Calculated properties

crystal  space group  system  method  ionization potential [eV]
BaCaO6Zr2 (100) surface  Imm2  5.8 Å thick  DFT-PBEsol  4.97